Relaxed structures from a DFT study of an O vacancy near the interface of Al2O3 on Al0.25Ga0.75N(0001)

They can include metastable forms and reference structures, such as a clean host or a free molecule. Learned potentials proposed many of the starting structures, and made any amorphous part.

A periodic cell (Al142Ga112H8N150O157), relaxed in HSE06:
569
Lattice="11.037 11.47 0 -11.92 11.47 0 -0.3357 -0.4538 23.5157" pbc="T T T"
N -8.431 12.358 0.018
N 3.047 12.359 0.019
N -6.346 14.652 0.047
N 5.132 14.652 0.048
N 2.527 4.001 0.121
N -0.531 4.797 0.117
N -3.639 5.497 0.074
N 0.798 10.095 0.067
N 2.086 15.471 0.123
N -0.971 16.267 0.12
N -4.078 16.968 0.075
N 0.359 21.564 0.066
N 0.354 1.685 0.206
N 4.708 6.294 0.209
N -4.562 8.595 0.191
N 6.918 8.597 0.191
N -0.087 13.155 0.208
N -3.198 13.871 0.161
N 8.28 13.87 0.158
N 4.266 17.763 0.21
N 1.732 7.084 0.284
N -1.442 7.847 0.329
N -7.535 9.331 0.257
N 3.944 9.333 0.256
N -2.367 10.924 0.333
N 9.112 10.925 0.331
N -5.388 11.636 0.324
N 6.09 11.636 0.324
N 1.291 18.554 0.287
N -1.881 19.317 0.331
Al -6.75 12.931 0.731
Al 4.729 12.931 0.731
Ga -9.74 13.652 0.726
Ga 1.739 13.652 0.727
Ga -4.574 15.192 0.692
Ga 6.904 15.191 0.691
Ga -1.005 3.008 0.755
Ga 1.218 5.256 0.805
Ga -1.911 6.002 0.81
Ga -4.944 6.766 0.784
Al 3.483 7.577 0.849
Ga -8.915 10.627 0.762
Ga 2.563 10.627 0.762
Ga -0.525 11.342 0.812
Ga -1.446 14.479 0.757
Ga -7.604 15.938 0.769
Ga 3.876 15.936 0.771
Ga 0.778 16.727 0.809
Ga -2.35 17.473 0.812
Ga -5.384 18.237 0.783
Ga -0.966 22.812 0.81
Ga 0.352 8.355 0.854
Ga -2.816 9.096 0.901
Ga 8.663 9.096 0.901
Al -5.818 9.838 0.866
Al 5.661 9.838 0.864
Al -3.64 12.191 0.887
Al 7.838 12.191 0.885
Al 3.042 19.046 0.852
Ga -0.088 19.826 0.856
N -0.969 2.971 2.708
N 4.309 4.492 2.729
N -4.962 6.801 2.74
N 6.517 6.8 2.738
N 3.392 7.563 2.736
N -8.933 10.67 2.724
N 2.545 10.671 2.723
N -6.755 12.865 2.676
N 4.723 12.866 2.676
N -9.772 13.64 2.702
N 1.706 13.641 2.704
N -1.41 14.442 2.71
N -4.528 15.198 2.691
N 6.95 15.198 2.691
N 3.868 15.962 2.731
N 2.951 19.033 2.739
N 1.233 5.304 2.759
N -1.873 6.015 2.765
N 0.387 8.309 2.796
N -2.76 9.092 2.818
N 8.719 9.092 2.818
N -5.825 9.892 2.752
N 5.653 9.892 2.75
N -0.536 11.373 2.755
N 10.943 11.372 2.754
N -3.685 12.154 2.764
N 7.794 12.154 2.763
N 0.793 16.774 2.762
N -2.313 17.485 2.767
N -0.053 19.779 2.797
Ga 2.543 3.977 3.345
Ga 3.861 9.368 3.348
Al -5.424 11.655 3.341
Al 6.055 11.654 3.339
Al -8.483 12.403 3.338
Al 2.995 12.402 3.338
Ga -6.288 14.665 3.321
Ga 5.191 14.665 3.321
Ga 2.102 15.447 3.347
Ga 0.36 1.699 3.355
Ga -0.535 4.748 3.38
Ga -3.653 5.504 3.358
Ga 4.747 6.285 3.352
Al 1.676 7.046 3.374
Ga -1.416 7.808 3.383
Ga -4.532 8.58 3.408
Ga 6.947 8.58 3.406
Ga -7.617 9.368 3.35
Ga 0.803 10.117 3.399
Ga -2.321 10.891 3.395
Ga 9.158 10.891 3.394
Ga -0.082 13.17 3.357
Ga -3.191 13.947 3.355
Ga 8.288 13.947 3.354
Ga -0.976 16.219 3.383
Ga -4.094 16.974 3.358
Ga 4.305 17.755 3.355
Al 1.235 18.516 3.378
Ga -1.857 19.278 3.384
Ga 0.362 21.588 3.4
N -5.403 11.649 5.242
N 6.075 11.648 5.241
N 0.309 1.721 5.314
N -2.7 2.476 5.314
N 2.539 3.975 5.297
N -0.556 4.706 5.34
N -3.672 5.544 5.312
N -6.688 6.315 5.313
N 4.79 6.314 5.31
N 1.66 7.035 5.273
N -1.448 7.838 5.334
N -7.643 9.388 5.302
N 3.835 9.388 5.299
N -10.657 10.127 5.346
N 0.821 10.127 5.345
N -2.31 10.839 5.348
N 9.169 10.839 5.347
N -8.52 12.367 5.256
N 2.959 12.367 5.256
N -0.133 13.192 5.315
N -3.141 13.946 5.315
N -6.28 14.683 5.279
N 5.199 14.684 5.281
N 2.099 15.447 5.3
N -0.996 16.177 5.343
N -4.113 17.014 5.312
N 1.22 18.506 5.277
N -1.888 19.308 5.335
N -4.495 8.563 5.359
N 6.983 8.562 5.357
Ga 2.093 2.192 5.945
Al -0.978 2.957 5.945
Ga -4.067 3.733 5.916
Ga 4.315 4.506 5.889
Ga 1.219 5.253 5.948
Ga -1.878 6.026 5.92
Al -4.952 6.806 5.91
Al 6.526 6.805 5.908
Ga -8.053 7.583 5.917
Ga 3.424 7.582 5.913
Ga 0.344 8.327 5.936
Al -2.748 9.086 5.931
Al 8.73 9.085 5.929
Ga -5.851 9.869 5.916
Ga 5.627 9.868 5.913
Al -8.931 10.633 5.926
Al 2.547 10.632 5.924
Ga -3.639 12.151 5.926
Ga 7.839 12.15 5.923
Ga -6.749 12.899 5.901
Ga 4.73 12.899 5.9
Ga 1.651 13.662 5.945
Al -1.42 14.428 5.947
Ga -4.51 15.203 5.917
Ga 3.875 15.976 5.891
Ga -2.32 17.496 5.921
Ga -0.098 19.797 5.938
Ga -0.093 -0.081 5.963
Ga -0.535 11.39 5.962
Ga 0.778 16.723 5.95
N 4.267 4.495 7.829
N -4.947 6.807 7.798
N 6.53 6.805 7.795
N -2.727 9.1 7.827
N 8.748 9.097 7.825
N -8.913 10.609 7.829
N 2.564 10.607 7.826
N 3.827 15.966 7.832
N -0.06 -0.052 7.922
N 2.057 2.226 7.923
N -0.982 2.904 7.856
N -4.043 3.7 7.869
N 1.248 5.227 7.923
N -1.862 6.012 7.862
N -8.047 7.624 7.871
N 3.428 7.623 7.864
N 0.346 8.317 7.885
N -5.896 9.877 7.865
N 5.581 9.875 7.861
N -0.501 11.42 7.92
N -3.639 12.176 7.886
N 7.838 12.175 7.882
N -6.764 12.915 7.853
N 4.716 12.915 7.852
N 1.615 13.698 7.923
N -1.424 14.376 7.859
N -4.486 15.17 7.869
N 0.808 16.696 7.927
N -2.305 17.481 7.863
N -0.095 19.786 7.888
Ga -6.722 6.298 8.413
Ga 4.753 6.298 8.409
Ga -4.518 8.618 8.436
Ga 6.956 8.616 8.436
Ga -6.296 14.704 8.438
Ga 5.184 14.705 8.437
Al 0.329 1.689 8.541
Al -2.731 2.448 8.457
Al 2.569 3.97 8.476
Ga -0.573 4.718 8.501
Ga -3.638 5.522 8.465
Ga 1.677 7.053 8.504
Ga -1.422 7.793 8.503
Al -7.624 9.38 8.472
Al 3.853 9.376 8.469
Ga -10.669 10.094 8.535
Ga 0.807 10.095 8.535
Ga -2.286 10.887 8.499
Ga 9.189 10.884 8.493
Ga -5.423 11.665 8.505
Ga 6.056 11.66 8.501
Ga -8.526 12.393 8.518
Ga 2.952 12.391 8.509
Al -0.113 13.16 8.542
Al -3.174 13.92 8.46
Al 2.129 15.44 8.478
Ga -1.015 16.189 8.504
Ga -4.083 16.992 8.466
Ga 1.237 18.523 8.507
Ga -1.866 19.263 8.502
N -2.703 2.467 10.34
N -6.708 6.278 10.333
N 4.762 6.278 10.326
N -3.146 13.943 10.343
N 2.648 3.982 10.383
N -3.667 5.534 10.414
N -4.54 8.697 10.371
N 6.932 8.693 10.37
N -7.626 9.416 10.374
N 3.849 9.409 10.367
N -2.265 10.884 10.446
N 9.205 10.877 10.439
N -6.319 14.738 10.372
N 5.163 14.738 10.374
N 2.211 15.45 10.389
N -4.112 17.005 10.415
N -1.861 19.229 10.45
N 0.303 1.679 10.492
N -0.604 4.697 10.471
N 1.689 7.03 10.477
N -1.418 7.759 10.451
N -10.625 10.043 10.505
N 0.849 10.045 10.501
N -5.462 11.678 10.467
N 6.016 11.671 10.465
N -8.554 12.361 10.491
N 2.925 12.361 10.479
N -0.139 13.154 10.494
N -1.046 16.17 10.476
N 1.253 18.497 10.482
Ga -4.073 3.714 10.915
Ga 1.233 5.201 10.887
Ga -4.522 15.186 10.92
Ga 0.792 16.668 10.89
Al -1.021 2.931 11.039
Al 4.38 4.561 10.978
Ga -4.972 6.864 10.955
Ga 6.494 6.86 10.952
Ga -7.982 7.595 10.971
Ga 3.491 7.59 10.977
Ga -2.73 9.108 10.998
Ga 8.739 9.101 10.996
Al -5.881 9.908 10.982
Al 5.589 9.901 10.987
Ga -6.799 12.989 11.047
Ga 4.681 12.982 11.026
Al -1.465 14.404 11.04
Al 3.943 16.03 10.982
Ga 2.086 2.237 11.078
Ga 0.338 8.256 11.142
Al -8.925 10.605 11.118
Al 2.552 10.6 11.11
Ga -3.64 12.16 11.054
Ga 7.837 12.156 11.053
Ga 1.643 13.7 11.064
Ga -0.105 19.722 11.141
Ga -1.939 6.008 11.168
Ga -11.991 11.284 11.158
Ga -0.501 11.289 11.18
Ga -2.386 17.48 11.17
H -3.601 12.187 12.594
H 7.881 12.182 12.592
O 1.144 5.008 12.716
O -4.863 7.342 12.72
O 6.581 7.332 12.719
O -6.133 9.899 12.727
O 5.324 9.888 12.727
O 6.898 14.835 12.748
O -7.175 16.234 12.73
O 4.298 16.227 12.747
O 0.716 16.452 12.72
O -7.589 7.475 12.773
O 3.861 7.452 12.782
O -2.403 8.962 12.82
O 4.3 13.492 12.845
O -4.591 14.836 12.752
O -2.874 20.407 12.818
O -1.072 2.979 12.864
O 2.594 10.789 12.908
O -7.183 13.488 12.861
O -1.516 14.444 12.867
O 1.882 2.459 12.978
O -2.465 6.112 13.005
O 0.237 7.885 13.047
O -0.238 10.735 12.988
O -8.891 10.789 12.951
O 1.438 13.893 12.988
O -2.925 17.574 13.006
O -0.217 19.326 13.038
O -0.724 22.163 12.963
Al -3.306 7.645 13.555
Al -6.25 14.857 13.628
Al 5.255 14.852 13.624
Al -3.788 19.097 13.55
Al -2.715 2.849 13.748
Al 0.525 3.561 13.652
Al -6.138 8.273 13.693
Al 5.302 8.27 13.693
Al -3.168 14.319 13.743
Al 0.071 15.024 13.665
Al 3.986 6 13.811
Al 0.834 6.382 13.787
Al -7.286 10.704 13.832
Al 4.168 10.724 13.833
Al 3.557 17.501 13.796
Al 0.395 17.833 13.783
Al -0.895 9.203 13.939
Al -1.381 20.613 13.948
Al 2.889 13.63 13.982
Al -10.409 11.096 14.124
Al -8.616 13.566 14.059
Al 1.145 11.158 14.188
O -0.364 5.375 14.609
O -3.227 12.747 14.619
O 8.258 12.747 14.622
O -0.809 16.821 14.594
O 1.972 17.639 14.643
O 2.399 6.169 14.661
Al -2.144 5.706 14.797
O 6.961 8.547 14.751
O -4.502 8.553 14.75
O -6.41 11.864 14.846
O 5.108 11.863 14.812
O 3.715 14.998 14.844
O -7.765 15.068 14.839
Al -2.588 17.17 14.793
O -6.363 6.765 14.91
O 5.098 6.766 14.917
O -7.209 9.288 14.871
O 4.24 9.298 14.868
O -2.448 3.954 15.05
O -1.889 7.605 14.991
O 2.664 12.16 14.996
O -2.899 15.42 15.049
O -2.318 19.072 14.983
O 0.467 0.766 15.063
O 0.751 9.656 15.125
O -1.991 10.198 15.112
O 9.471 10.187 15.107
O 0.005 12.274 15.063
O -5.235 14.371 15.085
O 6.258 14.377 15.081
O 0.285 21.082 15.102
Al -1.745 11.92 15.256
Al 9.732 11.906 15.256
O 0.821 3.345 15.391
Al 6.609 12.55 15.429
Al -4.868 12.553 15.429
O 0.407 14.824 15.399
O -3.952 5.847 15.534
O -4.395 17.32 15.525
Al -3.456 9.532 15.832
Al 8.002 9.532 15.831
Al -4.961 7.234 16.008
Al 6.505 7.229 16.006
Al -3.97 4.134 16.182
Al -4.418 15.604 16.18
Al -0.122 4.737 16.328
Al -0.554 16.215 16.326
Al 2.347 6.349 16.429
O -4.205 10.999 16.393
O 7.274 11.003 16.399
Al 4.079 12.22 16.352
Al -7.349 12.262 16.409
Al 1.924 17.822 16.414
Al 0.571 1.925 16.549
Al -7.441 9.037 16.563
Al 4.027 9.024 16.558
Al 0.115 13.403 16.556
Al 3.917 15.329 16.587
Al -7.562 15.359 16.582
O -8.957 8.107 16.721
O 2.508 8.101 16.735
O -1.147 1.283 16.768
O -1.734 5.688 16.823
Al 0.988 9.116 16.774
O -1.604 12.762 16.774
O -2.169 17.161 16.814
Al 0.546 20.573 16.761
O 0.739 6.125 16.897
Al -1.832 7.468 16.914
O 0.306 17.619 16.858
Al -2.274 18.941 16.909
O -3.49 8.172 16.981
O -5.724 12.812 17.048
O 5.718 12.799 17.03
O -3.933 19.637 16.974
O 3.384 13.734 17.136
O -6.165 7.944 17.222
O 5.308 7.942 17.223
O -8.074 13.76 17.16
O -5.981 15.898 17.238
O 5.495 15.881 17.232
O 3.272 5.127 17.303
O -0.671 8.776 17.301
O -7.507 10.673 17.306
O 3.955 10.658 17.297
O 2.832 16.585 17.285
O -1.115 20.248 17.299
O -0.197 3.408 17.555
O -0.64 14.887 17.553
O -2.98 3.696 17.666
O -3.424 15.174 17.667
Al -1.852 2.381 17.944
Al -4.726 11.737 17.928
Al 6.73 11.75 17.923
O -10.396 12.798 17.994
O 1.071 12.8 17.999
Al -2.3 13.858 17.952
O -9.915 9.803 18.351
O 1.564 9.809 18.363
Al -2.397 5.238 18.559
O -3.416 12.57 18.648
O 8.059 12.566 18.633
Al -2.837 16.715 18.558
Al -8.64 13.717 18.838
Al 2.827 13.707 18.813
O -1.752 7.113 18.863
Al -6.413 7.584 18.944
Al 5.065 7.586 18.947
O -2.193 18.581 18.858
Al -1.196 9.213 18.975
Al -1.637 20.685 18.972
O -5.565 10.704 19.09
O 5.905 10.707 19.087
Al -10.393 11.386 19.094
Al 1.082 11.389 19.103
Al -6.027 16.021 19.059
Al 5.447 16.015 19.052
O 2.109 3.595 19.226
Al 2.925 5.228 19.249
O -2.793 10.018 19.219
O 8.687 10.017 19.224
Al -7.385 10.572 19.226
Al 4.084 10.572 19.213
O -0.631 10.927 19.186
O 1.666 15.065 19.215
Al 2.485 16.694 19.243
O -1.072 22.398 19.181
Al 0.278 3.365 19.338
O 4.651 5.923 19.314
O -7.738 8.735 19.259
O 3.739 8.734 19.264
Al -0.162 14.839 19.337
O 4.206 17.391 19.301
O 1.684 6.568 19.368
O 1.241 18.036 19.354
O -0.921 2.062 19.48
O -0.837 4.841 19.501
Al 1.941 8.371 19.529
O -8.514 11.997 19.473
O 2.956 11.997 19.471
O -1.36 13.538 19.483
O -7.123 14.668 19.548
O 4.345 14.665 19.534
O -1.276 16.315 19.498
Al 1.5 19.841 19.523
O -3.951 5.115 19.576
Al -2.067 11.868 19.573
Al 9.406 11.863 19.567
O -4.388 16.589 19.581
Al -0.185 6.574 19.692
Al -4.366 9.598 19.732
Al 7.108 9.607 19.73
Al -0.628 18.046 19.694
O -4.992 8.014 19.815
O 6.487 8.019 19.813
O 0.115 8.431 19.957
O -0.326 19.901 19.955
O -10.334 11.122 21.015
O 1.14 11.127 21.021
O 0.542 3.528 21.221
O 3.042 5.041 21.18
O -7.496 10.528 21.193
O 3.979 10.532 21.191
O -5.209 13.473 21.235
O 6.267 13.475 21.228
O 0.103 15.003 21.22
O 2.599 16.511 21.175
O -9.434 8.589 21.343
O 2.043 8.593 21.348
O -2.633 11.999 21.296
O 8.841 11.999 21.291
O -8.52 13.672 21.427
O 2.96 13.674 21.431
Al -6.695 14.33 21.429
Al 4.778 14.327 21.421
O -6.129 16.154 21.433
O 5.344 16.151 21.428
O -2.551 3.767 21.481
Al -3.896 5.044 21.517
O -0.672 6.288 21.457
O -4.245 9.671 21.501
O 7.23 9.676 21.501
O -2.989 15.237 21.483
Al -4.333 16.517 21.52
O -1.113 17.759 21.458
O -3.469 6.841 21.61
O -6.664 7.557 21.603
O 4.816 7.561 21.604
O -1.46 9.197 21.628
Al 0.47 9.521 21.631
Al -8.74 11.845 21.55
Al 2.738 11.846 21.551
O -3.909 18.315 21.611
O -1.9 20.668 21.629
Al 0.03 20.99 21.629
Al -0.893 4.466 21.713
Al -1.332 15.936 21.717
Al 2.235 3.557 21.751
Al -4.862 7.99 21.762
Al 6.617 7.994 21.76
Al -3.593 13.51 21.782
Al 7.883 13.509 21.778
Al 1.795 15.027 21.753
Al 4.464 5.815 21.856
Al -7.815 8.921 21.907
Al 3.664 8.925 21.905
Al 4.02 17.282 21.858
Al -1.857 7.459 22.017
Al -2.736 10.395 22.029
Al 8.742 10.395 22.027
Al -2.298 18.931 22.02
H 0.012 1.21 22.702
H -0.43 12.679 22.704
H 1.366 6.654 22.781
H -5.694 11.162 22.816
H 5.783 11.162 22.815
H 0.925 18.124 22.783
